Computed values

Task: estimate the transition-state theory on r2SCAN+rVV10 result for bis(ethylcyclopentadienyl)ruthenium adsorbed on a full inhibitor layer of acetic acid (bound by AcOH → C2H3O2* + ½ H2; 6.7 per nm²), less one molecule per cell, on bare Cu(111) slab (supercell area 1.48 nm², p_gas = 10 Pa) (remark: not checked against measurements; with estimated vibrations).
Answer: log10 of the equilibrium fractional coverage by the intact molecule, ignoring reactions (250 °C) -8.1

Task: estimate the r²SCAN result for an O atom (bonded to 3 Ga at 1.86 to 1.92 Å) (the 3rd highest in coupling of 3 such) in amorphous Ga-Zn mixed oxide with a molar Ga-to-Zn ratio of 5:1 (defect-free, melt-quenched sample 2) (remark: such values missed their lab check; a learned potential made the glass).
Answer: quadrupole coupling C_Q of ¹⁷O 5.02 MHz and field-gradient asymmetry η 0.65

Q: What does transition-state theory on rev-vdW-DF2//r2SCAN+rVV10 give for (cyclopentadienyl)tris(dimethylamido)hafnium adsorbed on a full inhibitor layer of bis(dimethylamino)dimethylsilane (bound by SiMe2(NMe2)2 → SiC6H17N2* + ½ H2; 1.9 per nm²) on bare Ru(0001) slab (supercell area 1.57 nm², p_gas = 10 Pa) (remark: not checked against measurements; with estimated vibrations)?
A: The log10 of the equilibrium fractional coverage by the intact molecule, ignoring reactions (250 °C) is -9.8.

Task: estimate the ωB97M-V//ωB97X-D3(BJ) result for the gas-phase dissociative ionization e⁻ + TiCl3(OEt) → TiCl3⁺ + OEt + 2 e⁻ (remark: not checked against measurements; a structure keeps a stray imaginary mode).
Answer: thermochemical threshold energy at 0 K 13.00 eV

Task: estimate the RPBE-D3//r2SCAN+rVV10 result for Cl2 on defective single-layer MoS2 (unsupported), with 1 in 16 S sites of the top S layer vacant (coverage 0.72 per nm², reacted: split into Cl (unbound) and Cl (on Mo), 1 Cl-Cl bond opened) (remark: not checked against measurements; other products may be lower).
Answer: reactive adsorption energy from the gas (negative if exothermic) -2.13 eV

Task: estimate the ωB97M-V/SMD//B3LYP-D4 result for the transition state in the aqueous cleavage of the Si-O bond of Si(CH3)3-OSi(OH)3 (a cluster model of a silylated oxide or low-k film) by water (helped by F⁻) (3 further explicit waters, etchant at 1 mol/L, direct path with no adduct; at this point: Si-O forms, Si-O breaks and H transfer).
Answer: Si-O Wiberg bond order (bond to the leaving group) 0.21, intrinsic atomic orbital charge on the central Si 1.53 e, intrinsic atomic orbital charge on the leaving O -1.03 e and Si-O Wiberg bond order (forming bond) 0.52

Task: estimate the one-shot HSE06 on r2SCAN+rVV10 orbitals and geometries result for a free-standing (011) slab of antipolar orthorhombic (Pbca) HfO2 with 8 cation layers (indexed with a = 10.0 Å, b = 5.2 Å, c = 5.0 Å, no adsorbates) (remark: not checked against measurements; the k-mesh can miss a band edge).
Answer: electron affinity (from the bulk band edge, mean of both faces) 1.70 eV

Q: What does transition-state theory on ωB97M-V//r2SCAN+rVV10 give for the reaction O-H* + TiI4 → O-TiI3* + HI on amorphous SiO2 with 4.1 OH per nm² (1.45 nm² cell, gas at 10 Pa) (remark: r2SCAN+rVV10 missed its lab check on sticking probabilities; a lower path may exist; one patch of a glass that a learned potential made; the slab has a lower form)?
A: The log10 of the net rate per site in s⁻¹, ignoring competing reactions (150 °C) is 1.7, the log10 of the net rate per site in s⁻¹, ignoring competing reactions (250 °C) is 0.9, the log10 of the net rate per site in s⁻¹, ignoring competing reactions (350 °C) is 0.4 and the log10 of the net rate per site in s⁻¹, ignoring competing reactions (450 °C) is 0.1.

Q: What does optB88-vdW//rev-vdW-DF2 give for the reaction Zn(Me-amd)* → Zn* + Me-amd* on Rh(111) (Me-amd: N,N'-dimethylacetamidinate) (remark: this method puts whole depositions too far uphill)?
A: The reaction energy (each species adsorbed separately) is -0.26 eV.

Q: What does rev-vdW-DF2//r2SCAN+rVV10 give for tetrakis(dimethylamido)hafnium adsorbed on a full inhibitor layer of acetylacetone (enol) (bound by Hacac + OH* → C5H7O2* + H2O; 2.0 per nm²) on amorphous TiO2 with 4.1×10¹⁴ OH/cm² (slab cell with a surface area of 1.46 nm²) (remark: not checked against measurements; one patch of a glass that a learned potential made)?
A: The molecular adsorption energy (negative if bound) is -0.80 eV.

Q: What does r²SCAN give for a free-standing (110) nanofilm (thickness 1.05 nm) of AlRh (#221) (5 atomic layers thick, top surface covered by an ordered chlorine overlayer at 8 atoms nm⁻², T = 300 K, current ∥ [1-10]) (remark: not checked against measurements; the adsorbed atoms are so close that they probably repel and overlap)?
A: The ballistic conductance per width (Fermi level shifted by -0.2 eV) is 5.35 G₀/nm, the ballistic conductance per width (Fermi level shifted by -0.1 eV) is 5.18 G₀/nm, the ballistic conductance per width (Fermi level shifted by +0.1 eV) is 4.46 G₀/nm and the ballistic conductance per width (Fermi level shifted by +0.2 eV) is 4.30 G₀/nm.

Q: What does r2SCAN+rVV10 give for brookite TiO2 with 1 Al for Ti and 1 F for O in 16 formula units (stress-free P1 structure, lowest-energy arrangement identified) (remark: not checked against measurements; the brookite cell's phonons weren't tested)?
A: The shortest lattice constant is 5.112 Å, the middle lattice constant is 5.431 Å, the longest lattice constant is 9.146 Å, the volume per formula unit is 31.74 Å³ and the largest displacement from an ideal site is 0.13 Å.

Task: estimate the HSE06 on r2SCAN geometries result for an O atom (bonded to 2 In and 2 Zn; 2.69 Å from the defect) at an O vacancy holding one H (charge -1; as H on metal; the missing O was bonded to 1 In and 2 Ga; nearest metals Ga at 1.5 Å, Zn at 1.6 Å, Zn at 2.3 Å, Ga at 2.5 Å and Ga at 3.0 Å) in amorphous InGaZnO4 (remark: such values missed their lab check; a learned potential made the glass; metals trap two of the electrons, and in HSE06 such forms are almost never as stable as charge +1).
Answer: quadrupole coupling C_Q of ¹⁷O 2.66 MHz

Task: estimate the ωB97M-V/SMD//B3LYP-D4 with no outer waters result for CeF6³⁻ (aq) (doublet state, octahedral geometry).
Answer: intrinsic atomic orbital charge on Ce 1.23 e, mean intrinsic atomic orbital charge per F ligand -0.71 e and spin population on Ce 1.02

Q: What does CCSD(T)//ωB97X-D3(BJ) give for the gas-phase dissociation Zn(SiH3)2 → Zn(SiH3) + SiH3 (remark: not checked against measurements)?
A: The bond dissociation energy at 0 K is 2.90 eV.

Q: What does ωB97M-V without VV10//ωB97X-D3(BJ) give for gaseous BCl2(SMe) (name: dichloro(methanethiolato)borane)?
A: The dipole moment is 2.19 D.

Q: What does ωB97M-V/C-PCM//B3LYP-D4 give for wet-chemical Si-H bond oxidation by aqueous HOCl in a SiH(SiH3)2-H cluster representing silicon (one-step oxidation, [etchant] = 1 M, 3 extra explicit H2O) (remark: this method missed its lab check)?
A: The Gibbs energy of the reactant complex relative to the separated reactants (25 °C) is 33.1 kJ/mol, the Gibbs energy of the transition state relative to the separated reactants (Si-O forms, H-O forms, Si-H breaks, O-Cl breaks and 2 H transfers, 25 °C) is 152.6 kJ/mol and the Gibbs energy of the product complex relative to the separated reactants (25 °C) is -309.9 kJ/mol.

Q: What does r²SCAN give for a F_i center in Ni3Si (#221) (p(F2) = 1 bar, compound formation neglected) (remark: not checked against measurements)?
A: The log10 of the solubility in F atoms per host atom (100 °C) is -28.0, the log10 of the solubility in F atoms per host atom (400 °C) is -17.4 and the log10 of the solubility in F atoms per host atom (800 °C) is -12.5.

Task: estimate the ωB97X-D3(BJ) result for gaseous YH2⁺ (singlet, cation of: yttrium dihydride).
Answer: zero-point energy 0.242 eV

Q: What does r2SCAN+rVV10 give for the reaction [C5H7O2]* + Ru(C6H6)(chd) → [C5H7O2]Ru(C6H6)* + chd (Ru(C6H6)(chd) = (benzene)(1,3-cyclohexadiene)ruthenium) at a full inhibitor layer of acetylacetone (enol) (bound by Hacac → C5H7O2* + ½ H2; 3.4 per nm²), less one molecule per cell, on pristine TiN(100) (slab cell with a surface area of 1.78 nm²) (remark: not checked against measurements; a spectator ligand has slipped on or left its metal; the separated products may be too high)?
A: The reaction energy (from the separated reactants to the separated products) is 2.18 eV.

Q: What does r2SCAN ΔSCF give for a C_O center in beta-Ga2O3 (#12) (charge 0, on the O site with 3 Ga at 1.84 to 1.94 Å, atom: C with 1 O at 1.62 Å and 3 Ga at 1.94 to 1.97 Å, part of the defect) (remark: such values missed their lab check; less sure, as charge may have moved towards the hole)?
A: The core-level C 1s binding-energy shift (relative to interstitial C at charge +4) is -8.28 eV and the final-state (screening) part of the C 1s shift (relative to interstitial C at charge +4) is -0.89 eV.

Task: estimate the GGA-PBEsol result for anatase TiO2:Nd,H (1 Nd replacing Ti, 1 interstitial H, 8-formula-unit cell) (relaxed to zero stress, lowest-energy configuration sampled, SG P1, axes as in ideal anatase, a ≤ b) (remark: the same calculation in r2SCAN+rVV10 missed its lab check; the cell is polar, so this may be a frozen ferroelectric's response).
Answer: soft-mode frequency along a 260 cm-1, soft-mode frequency along b 87 cm-1, soft-mode frequency along c 254 cm-1, soft-mode share of the ionic permittivity along a 0.31, soft-mode share of the ionic permittivity along b 0.50 and soft-mode share of the ionic permittivity along c 0.16

Q: What does HSE06-D3(BJ)//r2SCAN+rVV10 give for the reaction GeH4(g) + Cl* → H* + GeH3Cl(g) (exchange with a surface group; the two bonds swap partners) at a surface Si atom on Si(001)-(2×1)-Cl surface, one P atom located just below the surface reaction site (lateral cell area of 2.36 nm²) (remark: not checked against measurements; a lower path may exist; includes a rearrangement after desorption; its electronic state is in doubt)?
A: The overall barrier (largest rise from any state to a later one, desorption included) is 1.64 eV.

Task: estimate the ωB97M-V/SMD//B3LYP-D4 with 12 explicit outer waters result for [Cd(H2O)7]²⁺ dissolved in water (capped trigonal prismatic, singlet).
Answer: mean total intrinsic atomic orbital charge on the outer waters 0.58 e

Task: estimate the r²SCAN result for a H_i center in hexagonal La2O3 (overall spin moment 0 μB when the defect charge is +1, 1 μB when it is 0) (remark: one charge is never the lowest (negative U); the host also self-traps holes; such energies were too low in their lab check).
Answer: vertical emission energy if radiative (hole capture at charge 0) 3.14 eV

Q: What does ωB97M-V//ωB97X-D3(BJ) give for gaseous Sb(OH)3 (name: trihydroxoantimony)?
A: The Sb 5p share of the extra electron's orbital in the relaxed anion is 77 %, the O 2p share of the extra electron's orbital in the relaxed anion is 20 % and the root-mean-square radius of the extra electron's orbital in the relaxed anion is 1.9 Å.

Q: What does ωB97X-D3(BJ) give for gaseous Te(NCO)2⁺ (doublet, cation of: bis(isocyanato)tellurium)?
A: The Hirshfeld charge on the Te atom is 0.92 e, the least positive Hirshfeld charge on one isocyanato ligand is 0.03 e, the most positive Hirshfeld charge on one isocyanato ligand is 0.05 e, the Hirshfeld spin population on the Te atom is 0.69, the lowest Hirshfeld spin population on one isocyanato ligand is 0.15 and the highest Hirshfeld spin population on one isocyanato ligand is 0.16.

Q: What does CCSD(T)//ωB97X-D3(BJ) give for the gas-phase dissociative electron attachment e⁻ + InMe2 → InMe⁻ + CH3 (remark: not checked against measurements)?
A: The thermochemical threshold energy at 0 K is 0.87 eV.

Q: What does r2SCAN+rVV10 give for the band of the Ge-H stretch of GeH bonded to Ge and two Si (2 modes per cell) at the reacting site before the step H* + H* → H2(g) (at two bonded surface atoms (Ge-H and Ge-H)) on Si(110) with an adlayer of H (A_cell = 1.3 nm²) (remark: not checked against measurements; this method's intensities are noisy on Si and Ge, and weak ones by twofold or more)?
A: The infrared intensity (per cell, field normal to the surface) is 31 km/mol.

Q: What does RPBE on r2SCAN+rVV10 geometries give for individual Rh atom on free-standing graphene with a pore-6 defect (six atoms of one ring removed) and 6 N substitutionals on the rim sites (remark: the same calculation in r2SCAN+rVV10 missed its lab check)?
A: The binding energy (at its deepest site, against the free atom, positive if bound) is 4.00 eV and the energy relative to an adatom on the pristine sheet (at its deepest site) is -3.10 eV.

Task: estimate the ωB97X-D3(BJ) result for gaseous CoBr3⁻ (quartet, anion of: cobalt tribromide).
Answer: zero-point energy 0.061 eV

Q: What does r2SCAN with HSE06 band edges + a hydrogenic model with r2SCAN's band mass give for a K_i center in GaAs (remark: a lower state may be missing; spin-orbit coupling matters here, and is left out)?
A: The transition level above valence band (+1/0) is 1.35 eV and the transition level below conduction band (+1/0) is 0.01 eV.